Simulation summary

HSE06 on r2SCAN+rVV10 geometries predicts that Fe-doped antipolar orthorhombic Pbca ZrO2 with 6.25% Fe on the cation sites and 1.56% charge-compensating O vacancies on the O sites (0 GPa, Zr30Fe2O63 quasirandom supercell, single configuration) (remark: not checked against measurements) has a ΔE vs. Pca2_1 of 1.2 meV per formula unit.
DFT-PBEsol predicts that the non-polar Pbcn phase of Hf0.5Zr0.5O2 with 6.25% of the cations replaced by Sc and 6.25% by Ta (0 GPa, Hf14Zr14Sc2Ta2O64 quasirandom supercell, single configuration) (remark: not checked against measurements) has a ΔE vs. Pca2_1 of 71.0 meV per formula unit.
DFT-r2SCAN predicts that tetragonal Hf0.5Zr0.5O2 in P42/nmc with W at 12.5% of the cation sites and cation vacancies at 6.25% of the cation sites for charge neutrality (0 GPa, Zr14Hf12W4O64 quasirandom supercell, single configuration) (remark: the same calculation in r2SCAN+rVV10 missed its lab check; the polar phase is strongly distorted; the tetragonal cell is distorted, and is tetragonal only on average) has a ΔE vs. Pca2_1 of 9.5 meV per formula unit.
HSE06 on r2SCAN+rVV10 geometries predicts that non-polar orthorhombic (Pbcn) HfO2 with Zr on 75% of the cation sites, with the dopants filling adjacent cation planes in turn, normal to the polar phase's b axis (Zr24Hf8O64 supercell, cell shape and volume relaxed to zero stress) (remark: not checked against measurements) has a ΔE vs. Pca2_1 of 31.9 meV per formula unit.
DFT-r2SCAN predicts that the P21/c monoclinic phase of Hf0.5Zr0.5O2 with Al dopants at 6.25% of cation sites and charge-neutralizing O vacancies at 1.56% of sites (0 GPa, Hf15Zr15Al2O63 quasirandom supercell, single configuration) (remark: not checked against measurements) has a ΔE vs. Pca2_1 of -50.0 meV per formula unit.
DFT-PBEsol predicts that monoclinic (P21/c) Hf0.5Zr0.5O2 with Ge on 6.25% of the cation sites (stress-free, one quasi-random Hf15Zr15Ge2O64 cell) (remark: not checked against measurements) has a ΔE vs. Pca2_1 of -50.5 meV per formula unit.
HSE06 on r2SCAN+rVV10 geometries predicts that Lu-Nb co-doped m-HfO2 (P21/c), 3.12 cat% Lu and 3.12 cat% Nb (0 GPa, Hf30LuNbO64 quasirandom supercell, single configuration) (remark: not checked against measurements) has a ΔE vs. Pca2_1 of -66.6 meV per formula unit.
r2SCAN+rVV10 predicts that monoclinic (P21/c) ZrO2 with Al on 18.8% of the cation sites and compensating vacancies on 4.69% of the O sites (stress-free, one quasi-random Zr26Al6O61 cell) (remark: not checked against measurements; the polar phase is strongly distorted) has a ΔE vs. Pca2_1 of -66.4 meV per formula unit.